Computed values

V$_{6}$GaNi in Pm$\bar{3}$
functional: r²SCAN
N(E) within ~0.4 eV of E$_{F}$: 1.112 states/eV per atom
spin polarization near the Fermi level: 17.25 %
largest single-site spin moment (m$_{max}$): 0.380 μ_B

NbRhCo$_{2}$ in P4/mmm
functional: GGA-PBEsol
N(E) within ~0.4 eV of E$_{F}$: 0.945 states/eV per atom